DFT results

Nb4AlN5 [C2/m] by AM05 -> density of states within about 0.2 eV of the Fermi level 0.306 states/eV per atom
monoclinic Ga4Ge3 [C2/m, no. 12] by PBE -> mean distance from the Ga site to its first shell of neighbours 3.071 Å